With r2SCAN+rVV10, we obtain for CaLaNi2 (R3m) a g(EF) of 0.70 per eV per atom.